formula & case & functional & remark & gain in potential energy (at 13.3 fs) [eV] & gain in potential energy (at 26.8 fs) [eV] & gain in potential energy (at 41.8 fs) [eV] & gain in potential energy (at 58.3 fs) [eV] & gain in potential energy (at 79.3 fs) [eV] & gain in potential energy (at 104.8 fs) [eV] \\
\hline
hydroxylated monoclinic HfO2(001), with 7.6 bridging OH per nm², then modified (OH replaced by F: 0.9 per nm²) & recoil ejection of HfF from the surface, kick along the outward normal to the group HfF as a whole with ligands that it shared with its neighbours, which has 5 Hf-O and 1 F-Hf bonds to the surface and whose Hf lies 1.75 Å below the highest atom, 1.06 nm² cell at 0 K, one trajectory after a recoil of 17.99 eV & r2SCAN molecular dynamics & may be off, as the trajectory didn't conserve energy well & 2.12 & 4.17 & 6.26 & 8.39 & 10.74 & 11.26 \\